Simulation summary

With PET-OMat-S (machine-learned potential), we obtain for the (11-20) face of PdCo6 in #166 (6.3 Å thick) a γ_surf of 2.13 J/m^2.
Calculations on the (110) face of NiMo4Ta5 in #123 (4.5 Å thick) with GGA-PBEsol yield a γ_surf of 2.83 J/m^2.